Calculated properties

InGa5BAs7 in R3m, uniaxial [0001] strain of +3% | r2SCAN | mean atomic volume: 22.7 Å³ per atom
Mo3Rh2Cu3 in P-4m2 | BEEF-vdW | average DOS within approximately ±0.2 eV of the Fermi level: 0.777 states/eV per atom
MgCdSSe in P63mc | BEEF-vdW | hole conductivity effective mass (directional harmonic mean): 0.395 m_0
ZnZrF6 (zinc hexafluorozirconate) in R-3 | r2SCAN | mean atomic volume: 16.2 Å³ per atom
ordered AlP0.8As0.2 in I-4m2, at 2 GPa | TASK | computed bandgap: 2.34 eV
Al2TaNbO8 in Imm2 | MN15-L | conduction-band effective mass: 1.61 m_0
CsRbTe in P4/nmm, -3% (001) biaxial strain | PBEsol+D3(BJ)-ATM (remark: without LO-TO splitting) | ω_max(Γ): 97 cm-1
Cu3InAl2 in P4/mmm | r2SCAN | ρλ product along [001]: 11.61 10⁻¹⁶ Ω m²
Ca2LaAl9 in R-3m | r2SCAN | phonon-induced electrical resistivity parallel to the basal plane at 300 K: 30.91 μΩ cm | phonon-limited resistivity along the c axis at 300 K: 38.26 μΩ cm | λ: 0.507 | electron mean free path at 300 K: 6.185 nm
ZnSiO3 in R3c | G0W0+BSE | refractive index at λ = 589 nm from the Bethe–Salpeter equation: 1.902 [measured: ZnSiO3 (amorphous): refractive index = 1.65 (at 589 nm)]
Nb2Ru in P-3m1, at 2 GPa | MS0 | mean atomic volume: 16.1 Å³ per atom
LaFeSi3 in Fmm2 | r2SCAN | mean atomic volume: 17.0 Å³ per atom
ordered Cd0.5Zn0.5Ga3 in P4/mmm | r2SCAN | ρ: 6.861 g/cc | mean NN distance: 2.883 Å | lattice parameter a: 4.167 Å | c-axis length: 8.311 Å | mean bond length between the Cd site and its 12 nearest neighbours: 2.999 Å
CsIrO2 in P-3m1 | optB86b-vdW | computed bandgap: 1.17 eV
AuCuGa2O4 in P-6m2 | DD-r2SCANH | computed direct gap E_g,dir: 3.587 eV
MgMoO4 in C2/c | rVV10 | lowest zone-center optical phonon frequency (negative if imaginary): 97.60 cm-1